Within r2SCAN molecular dynamics, the recoil ejection of Mo from the surface of molybdenum (100) (clean starting surface, added sulfur coverage 7.6 nm⁻²) (kick along the outward normal to the Mo atom, which has 9 Mo-Mo and 4 Mo-S bonds to the surface and lies 1.25 Å below the highest atom, 0.79 nm² cell at 0 K, one trajectory after a recoil of 8.432 eV) is found to have a Mo height change z(135.08 fs) − z(0) of 3.53 Å, a Mo height change z(177.55 fs) − z(0) of 4.04 Å and a Mo height change z(237 fs) − z(0) of 4.53 Å.